monoclinic FeTaSe4 [#8], nanosheet, 1 layer by optB88-vdW (remark: doubtful: it includes the strain energy of another functional's geometry) => formation enthalpy -0.4 eV/atom
InGaSe2 [P-3m1], sheet, 3 layers by HSE06@PBE => calculated smallest direct gap 1.510 eV
rhombohedral CaHgF2I2 [#166], (11-20) face, 5.9 Å film by WC => electron affinity 3.7 eV
monoclinic WMo2S3Se3 [#8], nanosheet, 1 layer by DFT (LDA) => CBM effective mass 0.55 mₑ
WC-type NbN [P-6m2], (11-20) surface, 5.9 Å film by PET-MAD-S 1.6 (machine-learned potential) => surface energy σ 3.2 J/m^2
hexagonal SrAgAs [#194], (11-20) face, 8.9 Å film by DFT-r2SCAN (remark: doubtful: it includes the strain energy of another functional's geometry) => surface energy σ 0.9 J/m^2
trigonal NbW2MoS8 [#156], neutral vacancy on the sulfur sublattice (VS) (site 7 of 8), 36-atom cell, from the pure elements by MACE-MPA-0 (machine-learned potential) (remark: doubtful: it includes the strain energy of another functional's geometry) => formation energy 2.4 eV
trigonal GaAlNP [#156], (11-20) face, 5.2 Å film by DFT-PBEsol => surface energy σ 0.8 J/m^2
trigonal Ta2Mo2SSe7 [#156] by DFT-r2SCAN (remark: doubtful: it includes the strain energy of another functional's geometry) => formation enthalpy -0.9 eV/atom
tetragonal BaSrHfTiO6 [#82] by DFT-PBE (remark: doubtful: the cell and its end members may not have kept one structure) => ΔH_mix relative to BaSrHf2O6 (I-42m) and BaSrTi2O6 (I-42m) 5.858 meV per atom
hexagonal In2Bi [#194] by DFT-PBEsol => calculated band gap E_g 0.0 eV
monoclinic HfZrH4 [#12], (010) face, 3.5 Å film by DFT-r2SCAN => work function φ 2.6 eV